GGA-PBEsol run on PtPdSe2S2 (#14), -0.8% biaxial strain in the (001) plane finished: longest distance from Pd to its first shell of neighbours = 2.428 Å, strain normal to the (001) plane = 0.228 %
GGA-PBE run on PdAg2Cu3Sn2 (#6), -1.6% uniaxial strain along [100] finished: longest distance from Pd to its first shell of neighbours = 3.003 Å, mean transverse strain = 0.589 %
GGA-PBE run on Co2Pt3PdNi2 (Pmm2), -1% biaxial strain in the (100) plane finished: longest distance from Pd to its first shell of neighbours = 2.744 Å, strain normal to the (100) plane = 1.192 %
LDA run on CrPdOSe (#6), -0.8% uniaxial strain along [001] finished: longest distance from Pd to its first shell of neighbours = 2.030 Å, mean transverse strain = 0.429 %
GGA-PBEsol run on CoPd3Ni2 (#38), +1% biaxial strain in the (001) plane finished: longest distance from Pd to its first shell of neighbours = 2.695 Å, strain normal to the (001) plane = -0.948 %
r²SCAN run on ordered Pd2Ge0.75Si0.25 (#25), at 16 GPa finished: longest distance from Pd to its first shell of neighbours = 2.823 Å, change in volume = -7.680 %
GGA-PBEsol run on Pt3Pd (#65), -1% uniaxial strain along [100] finished: longest distance from Pd to its first shell of neighbours = 2.764 Å, mean transverse strain = 0.370 %
GGA-PBE run on FePtPdNi (#47), -2.4% biaxial strain in the (001) plane finished: longest distance from Pd to its first shell of neighbours = 2.731 Å, strain normal to the (001) plane = 2.674 %
GGA-PBEsol run on PdAg3Cu2Sn2 (#6), -0.5% biaxial strain in the (100) plane finished: longest distance from Pd to its first shell of neighbours = 3.010 Å, strain normal to the (100) plane = 0.621 %
r²SCAN run on PtPdSi2 (#31), at 3 GPa finished: longest distance from Pd to its first shell of neighbours = 2.903 Å, change in volume = -1.615 %
GGA-PBEsol run on ZrTi2PdSi4 (#6), +0.5% biaxial strain in the (010) plane finished: longest distance from Pd to its first shell of neighbours = 2.802 Å, strain normal to the (010) plane = -0.474 %
GGA-PBEsol run on Fe3CoPdNi (#38), -0.75% uniaxial strain along [001] finished: longest distance from Pd to its first shell of neighbours = 2.589 Å, mean transverse strain = 0.306 %
GGA-PBEsol run on La2PdCoSi4 (#38), at 4 GPa finished: longest distance from Pd to its first shell of neighbours = 2.474 Å, change in volume = -3.428 %
r²SCAN run on RuPdGe2 (#31), +0.75% biaxial strain in the (100) plane finished: longest distance from Pd to its first shell of neighbours = 2.608 Å, strain normal to the (100) plane = -0.775 %
GGA-PBE run on beta-BiPd, -0.5% biaxial strain in the (001) plane finished: longest distance from Pd to its first shell of neighbours = 3.336 Å, strain normal to the (001) plane = 0.617 %
GGA-PBEsol run on Pt3PdSi4 (#6), +1.2% biaxial strain in the (100) plane finished: longest distance from Pd to its first shell of neighbours = 2.923 Å, strain normal to the (100) plane = -1.075 %